Crystal; Symmetry; System; Method; Remark; Formation energy [eV]
FeSr₃N₃; P6₃/m, no. 176; neutral Liᵢ center, 28-atom cell, chemical potentials of the pure elements; r²SCAN; -; 1.38
SnV₂Ti; P4₂/mmc, no. 131; neutral v_{Ti} center, 32-atom cell, chemical potentials of the pure elements; r2SCAN+D3(BJ)+SOC; -; 1.53
ordered PtS₀.₈Se₁.₂; P-3m1, no. 164; neutral Ptᵢ center, 60-atom cell, chemical potentials of the pure elements; r2SCAN+D3(BJ)-ATM+SOC; doubtful: it includes the strain energy of another functional's geometry; 1.77
Hf3MoC2Si2; P3m1; neutral C vacancy (next to 3 Hf and 3 Mo), 32-atom cell, from the pure elements; r2SCAN+D3(BJ)+SOC; doubtful: it includes the strain energy of another functional's geometry; 2.13
In₈P₄As₃Sb; P3m1, no. 156; neutral In_{As} center (site 1 of 3), 48-atom cell, chemical potentials of the pure elements; PET-MAD-S 1.6 (machine-learned potential); -; 2.46
Rh₉La₃P₂; P-3m1, no. 164; neutral V_{La} center (site 2 of 2), 28-atom cell, chemical potentials of the pure elements; vdW-DF; doubtful: it includes the strain energy of another functional's geometry; 5.13
ScHf4N5; R-3m; neutral N vacancy (site 3 of 3), 30-atom cell, from the pure elements; r²SCAN; doubtful; 4.21
Sc5Si2Sb; Fmmm; neutral Si-on-Sb antisite, 32-atom cell, from the pure elements; r2SCAN+SOC; doubtful: it includes the strain energy of another functional's geometry; 0.73
Al₂MgBaSi; Imm2, no. 44; neutral V_{Ba} center, 25-atom cell, chemical potentials of the pure elements; LDA; doubtful: it includes the strain energy of another functional's geometry; 3.38
AlGa₅InSb₇; Cm, no. 8; neutral Alᵢ center, 42-atom cell, chemical potentials of the pure elements; LDA; doubtful: it includes the strain energy of another functional's geometry; 1.13
Zr4ZnGa; P4/mcc; neutral Zn-on-Zr antisite, 24-atom cell, from the pure elements; r²SCAN; -; 0.89
Pb₂MgS₃; Immm, no. 71; neutral V_{Pb} center, 30-atom cell, chemical potentials of the pure elements; r²SCAN; -; 2.24
ordered Hf₀.₅Zr₁.₅N; P-3m1, no. 164; neutral Zrᵢ center, 36-atom cell, chemical potentials of the pure elements; r²SCAN; -; 5.95
Ta6PtSn; Pm-3; neutral Sn-on-Pt antisite, 32-atom cell, from the pure elements; PBEsol; -; 1.01
AlLaGeO₅; C2/c, no. 15; neutral V_{O} center (next to 1 Ge), 48-atom cell, chemical potentials of the pure elements; HSE06; doubtful: it includes the strain energy of another functional's geometry; 3.60
ordered HfSe₀.₅Te₁.₅; P-3m1, no. 164; neutral Liᵢ center, 36-atom cell, chemical potentials of the pure elements; LDA; doubtful: it includes the strain energy of another functional's geometry; -1.56
Cd₂MgSe₂Te; P3m1, no. 156; neutral Se_{Te} center, 24-atom cell, chemical potentials of the pure elements; PBEsol; -; -0.45
VP2O7; P1; neutral O vacancy (site 1 of 4), 40-atom cell, from the pure elements; LDA; doubtful: it includes the strain energy of another functional's geometry; 3.06
CrGeO₄; I4₁md, no. 109; neutral V_{O} center (next to 2 Cr and 1 Ge), 36-atom cell, chemical potentials of the pure elements; HSE06; doubtful: it includes the strain energy of another functional's geometry; 2.06
UAl3; Pm-3m; neutral H interstitial, 32-atom cell, U-rich; MS-PBEl; doubtful: it includes the strain energy of another functional's geometry; -0.05
YLa₃Sb₄; Cmmm, no. 65; neutral V_{Sb} center (next to 4 La and 2 Y), 32-atom cell, chemical potentials of the pure elements; MACE-MPA-0 (machine-learned potential); -; 2.72
Ru₂ScGe₂; I4/mmm, no. 139; neutral Ru_{Sc} center, 25-atom cell, chemical potentials of the pure elements; PBEsol; -; 4.23
Ir2InO6; P-31m; neutral O vacancy, 27-atom cell, from the pure elements; PBEsol; doubtful; 2.32
BeCdSe2; P-4m2; neutral Se vacancy, 32-atom cell, from the pure elements; r²SCAN; -; 2.62